Simulation summary

At the r²SCAN molecular dynamics level, the recoil ejection of W from the surface of clean W(110) surface after addition of 7.1 Cl/nm² (W given 13.18 eV along the outward surface normal, 10 W-W and 2 W-Cl bonds to the rest of the surface, Δz = 1.93 Å below the highest atom, 0.85 nm² cell, 0 K, single run) shows a WCl exit angle relative to the normal as it clears the surface of 20 degrees, a lateral center-of-mass kinetic energy of WCl upon detachment from the surface of 0.04 eV, a rovibrational kinetic energy of WCl as it clears the surface of 0.47 eV, a kinetic energy of the substrate when the WCl group clears the surface of 1.37 eV and a largest slab-atom displacement at the moment the ejected WCl comes clear of 1.84 Å.
At the DFT-PBEsol level, anatase TiO2 with 1 B for Ti and 1 Ta for Ti in 16 formula units (lowest arrangement found, stress-free) (remark: the same calculation in r2SCAN+rVV10 missed its lab check; the rutile cell can't hold a distortion that may lower it; these methods wrongly put other TiO2 phases below rutile) shows a ΔE$_{tot}$ w.r.t. the rutile-type phase of -37.7 meV per formula unit.
According to BEEF-vdW on rev-vdW-DF2 geometries, an ordered monolayer of the carboxylic acid C7HF5O2 (R-COOH → RCOO* + H*, R = pentafluorophenyl, H* on a surface anion) on clean (0001) facet of α-phase Al$_{2}$O$_{3}$ (coverage 2.56 molecules nm⁻², 1 per surface cell) (remark: not checked against measurements) has a ΔE$_{rxn}$ per molecule (vs uncoated surface + gas, negative if favourable) of -2.40 eV.
At the PBEsol ΔSCF on r²SCAN geometries level, carbon at the nitrogen position neighboring magnesium at the boron position in boron nitride (F-43m) (charge 0, atom: B with 1 C at 1.55 Å and 3 N at 1.56 to 1.60 Å, 1.5 Å from the defect) (remark: such values missed their lab check, which had only other elements) shows a B 1s BE shift vs. pristine crystal of -0.50 eV.
According to RPBE//rev-vdW-DF2, formation of adsorbed acetylacetone (Hacac) from Mo(acac)* and H* on molybdenum (111), leaving Mo* (Hacac: acetylacetone (enol), acac: acetylacetonate) (remark: this method puts whole depositions too far uphill) has a ΔE of reaction with adsorbates at infinite separation of 0.95 eV.
At the r²SCAN+rVV10 level, the removal of one surface atom as H2O(g) on fluorinated bixbyite Y2O3(111), with 3.1 bridging F per nm², after adsorbing 3.1 HF per nm² (1.94 nm² cell) (remark: not checked against measurements; a rebuilt layer, which a real surface needn't reach; an upper bound) shows a lowest-energy removal cost among the sites examined, any ligands taken off the surface of 1.84 eV.
According to rev-vdW-DF2, the reaction Sc(MeCp)3* + H* → Sc(MeCp)2* + MeCpH* on Al/Sc-terminated Al3Sc(111) precovered with 6.9 H per nm² (2.03 nm² cell, MeCpH: 1-methylcyclopentadiene) (remark: this method missed its lab check on clean surfaces' barriers; the surface itself rearranges; the layer rearranges into a higher form than its reference, and a lower one may exist; the search may have missed a lower arrangement of the layer; the path may rise further; the barrier may be too low, as DFT didn't follow the whole path; only an estimate, as no saddle converged) has an E$_{TS}$ − E$_{IS}$, with the reactants adsorbed separately as the initial state of 1.48 eV.
At the RPBE//rev-vdW-DF2 level, the reaction Mo(N(CH3)2)3(NH3)* → Mo(N(CH3)2)3(NH2)* + H* on Mo/N-terminated β-Mo2N(001) (remark: this method puts whole depositions too far uphill) shows a ΔE of reaction with adsorbates at infinite separation of -1.02 eV.
According to PBE0-D3(BJ)//ωB97X-D3(BJ), SiCl$_{3}$OH + H$_{2}$O → SiCl$_{2}$(OH)$_{2}$ + HCl (gas-phase protonolysis) (remark: the same calculation in ωB97M-V missed its lab check on activation energies; part of the path wasn't followed, so the barrier may be higher) has a ΔH‡ (298 K, singlet path, vs. separated reactants) of 60.7 kJ mol⁻¹.
At the PBEsol ΔSCF on r²SCAN+rVV10 geometries level, an O atom (bonded to Ru, and to Zn of the surface) of intact adsorbed RuO4 on fluorinated wurtzite ZnO(10-10), with 11.9 F per nm² (coverage 0.75 per nm²) (remark: its lab check passed, but had no case like this; the surface is metastable, as it has a lower form; less sure, as electrons probably drifted into a level that the hole pulls down) shows an O 1s binding energy (referenced to the vacuum level of the adsorbate-free surface, calibrated to one measured line) of 538.13 eV and a ΔE$_{B}$(O 1s) relative to the substrate line of 0.94 eV.
According to HSE06 on r²SCAN geometries (VASP), interstitial Li atom at an intrinsic stacking fault (ISF) on (111) in indium(III) phosphide (F-43m) (q = +1) (remark: not checked against measurements; uncertain by about 0.005 eV from the potential step across the fault) has a minimum segregation energy over sites in the planar fault, for the side of the polar fault on which the defect has the lower energy, negative if bound to the fault of 0.199 eV and a dopant segregation energy at the most favorable site near the fault, taken from the side of the polar fault with the lower dopant energy, negative values meaning segregation is favored of -0.003 eV.
At the LAK on r²SCAN geometries level, an In atom (bonded to 6 O at 2.07 to 2.32 Å) in amorphous In-Ga oxide (In:Ga = 2:1) (defect-free, quenched sample 7) (remark: such values missed their lab check, which had only other elements; a learned potential made the glass) shows an indium-115 quadrupolar coupling C_Q of 221 MHz.